compound, space group, system, method, density of states N(E) averaged over approximately EF ± 0.4 eV [states/eV per atom]
La5Ag2In, I4/mcm, "neutral La interstitial, 32-atom cell", OFR2, 1.219